Computed values

compound	system	method	remark	TS energy vs. gas-phase reactant [eV]
surface reaction CH₃CH₂OH* → CH₃CH₂O* + H* over Rh(111) at a Me-amd coverage of 2.5 per nm²	1.57 nm² cell, Me-amd: N,N'-dimethylacetamidinate	RPBE//rev-vdW-DF2	any barrier to entering the layer is left out	1.36
the reaction HCOOH* → COOH* + H* on Ru(0001) precovered with 1.3 dmbd per nm²	1.59 nm² cell, dmbd: 2,3-dimethylbutadiene	optB88-vdW//rev-vdW-DF2	the same calculation in rev-vdW-DF2 missed its lab check on clean surfaces' barriers; any barrier to entering the layer is left out	-0.49
HCOOH* → HCOO* + H* on acac-precovered Ir(111) (3.1 acac/nm²)	1.61 nm² cell, acac: acetylacetonate	optB88-vdW//rev-vdW-DF2	the same calculation in rev-vdW-DF2 missed its lab check on clean surfaces' barriers; the layer has a lower arrangement that the search missed; counts from the reactant's rearranged layer; the top may be too high, as its layer is in a higher form than the reactant's; the search may have missed a lower arrangement of the layer; any barrier to entering the layer is left out	0.15
(CH₃)₃CNH₂* → CH₃C(CH₂)(CH₃)NH₂* + H* step on Mo(110) with a PhCH3 precoverage of 1.1 nm⁻²	surface cell area 1.75 nm²	optB88-vdW//rev-vdW-DF2	the same calculation in rev-vdW-DF2 missed its lab check on clean surfaces' barriers; any barrier to entering the layer is left out	-0.54